Calculated properties

According to HSE06 on r2SCAN+rVV10 geometries, h-BN-like Al$_{0.67}$Sc$_{0.33}$N with 16.7% Ga substitution on the cation sublattice, layers constrained to be planar (Al$_{24}$Sc$_{16}$Ga$_8$N$_{48}$ SQS supercell, one configuration, coherent with wurtzite (0001) at -2% biaxial strain) (remark: not checked against measurements) has a highest filled level relative to the wurtzite film's (aligned at the anions) of 1.43 eV and a lowest empty level relative to the wurtzite film's (aligned at the anions) of -0.53 eV.

According to rev-vdW-DF2//r2SCAN+rVV10, the reaction Al* + 3 F* + 3 H2(g) → Al vacancy + AlH3(g) + 3 HF(g) at a top Al atom (originally bonded to 3 O and 3 F) on fluorine-passivated α-Al$_2$O$_3$(0001) with 15.3 fluorine atoms per nm² (simulation cell with a 1.37 nm² cross-section parallel to the surface) (remark: r2SCAN+rVV10 missed its lab check on which materials etch) has an overall reaction energy per atom removed of 9.11 eV.